Compound	Symmetry	System	Theory	Remark	Result
OsAl	Pm-3m	He trapped at a vacancy of Al, He next to 7 Al and 7 Os, one Os atom moved from its own site to a site of Al	r2SCAN meta-GGA	not checked against measurements; the lone vacancy reconstructs, with one Os atom moved from its own site to a site of Al	binding energy E<sub>b</sub> between the vacancy and the He interstitial (zero-point vibrations omitted, positive if binding is favourable) 3.24 eV; interstitial He–vacancy binding energy including zero-point energy (positive = attractive) 3.25 eV
vacuum-separated HfO<sub>2</sub> (010) slab containing 6 cation planes and constructed from the nonpolar orthorhombic structure (space group Pbcn)	-	indexing cell 4.9 Å × 5.7 Å × 5.2 Å, H<sub>2</sub>O uptake of 1 per 25 Å² per side	r²SCAN+rVV10	not checked against measurements; it may have no barrier to the lower form; only metastable	(d_1,2 − d<sub>bulk</sub>)/d<sub>bulk</sub> for cation planes numbered from the surface (mean over both sides of the slab) -1.1 %; (d_2,3 − d<sub>bulk</sub>)/d<sub>bulk</sub> for cation planes numbered from the surface (mean over both sides of the slab) -0.2 %; (d_3,4 − d<sub>bulk</sub>)/d<sub>bulk</sub> for cation planes numbered from the surface (mean over both sides of the slab) -0.2 %
surface decomposition of CH<sub>3</sub>NCH* to CH<sub>3</sub>NC* + H* on the Si termination of Mo<sub>5</sub>Si<sub>3</sub>(110)	-	-	optB88-vdW//rev-vdW-DF2	the same calculation in rev-vdW-DF2 missed its lab check; the barrier may be too low, as DFT didn't follow the whole path; a much lower path may exist	activation energy from the adsorbed reactant 1.20 eV
P diffusion along the coincidence interface of Ir(111) with O-terminated α-quartz SiO<sub>2</sub>(0001)	-	commensurate 13:4 interface supercell, rotated 13.9°, SiO<sub>2</sub> strained -0.4%/-0.4%	r2SCAN meta-GGA	this method missed its lab check; an idealized interface; metastable, as the host can rebuild around the defect	P interstitial(cy) migration barrier along [-101] 1.63 eV; P interstitial(cy) migration barrier along [1-21] 1.63 eV
interstitial H near the SiO<sub>2</sub>/Si<sub>0.5</sub>Ge<sub>0.5</sub>(001) interface, with the Si<sub>0.5</sub>Ge<sub>0.5</sub> strained to Si	-	amorphous SiO<sub>2</sub> layer, 0.9 Å away from interface 2, bonded to 1 oxygen when the charge is +1 and to 1 silicon when it is -1	TASK	one site in one model; its rebonding leaves an atom further out short of a bond; the same calculation in HSE06 missed its lab check	effective U for charge state 0 0.45 eV
tetragonal SrTiO<sub>3</sub>	I4/mcm	Rh<sub>Ti</sub>, spin-polarized, total moment 3 μB at charge state +2 and 2 μB at charge state +1	HSE06 hybrid DFT	depends on the cell's size; may include a distortion of the host itself; from an extrapolated curve; such barriers missed their lab check, and real ones can be far lower	classical electron trapping barrier from configuration-coordinate potential energy curves, defect charge +2 before capture 1.27 eV
α-Al<sub>2</sub>O<sub>3</sub>	R-3c	Mg<sub>Al</sub>–Ge<sub>Al</sub> complex, charge -1, spin 1/2, about C3 symmetry, nucleus: Al with 6 O at 1.84 to 1.99 Å, 3.5 Å from the atom with the most spin, mean of 3 alike	DD-PBE0 on HSE06 geometries	this charge is never the stable one; the isotropic part lacks core polarization	isotropic hyperfine parameter a for ²⁷Al 5.83 MHz; ²⁷Al anisotropic hyperfine constant b (A∥ = a + 2b) 0.57 MHz
α-cristobalite SiO2(101) with 4.9 single silanols per nm²	-	reaction O-In(NMe2)2* + NH3 → O-In(NH2)(NMe2)* + HNMe2 (co-reactant's ligand exchange; following O-H* + In(NMe2)3 → O-In(NMe2)2* + HNMe2; the grafted In is bonded to one O and one OH of the surface), 1.63 nm² cell	r²SCAN+rVV10	the starting surface has a lower form	d(In–N) of the new bond in the product 2.06 Å; d(H–O) of the new bond in the product 1.01 Å